Computed values

Crystal  Space group  Functional  Result
Na2Al2Sb3  No. 14  r2SCAN+rVV10  dNN(Al–Sb) 2.65 Å; dNN(Na–Sb) 3.09 Å
Ca2Ni2Rh3B4  No. 69  r2SCAN  dNN(Rh–B) 2.08 Å; dNN(Ni–B) 2.10 Å; dNN(Ca–B) 2.92 Å
Cs4HgAs2  No. 166  r2SCAN+rVV10  dNN(Hg–As) 2.48 Å; dNN(Cs–As) 3.54 Å
NbSbF10  P-1  r2SCAN+rVV10  dNN(Nb–F) 1.81 Å; dNN(Sb–F) 1.86 Å